DFT results

Formula  Symmetry  Case  Functional  Energy relative to the unstrained cell [meV/atom]  Uniaxial stress, positive in tension [GPa]
Hf<sub>2</sub>CN  C2/m, #12  -1% uniaxial strain along [100]  PET-OMat-S (machine-learned potential)  1.433  -3.799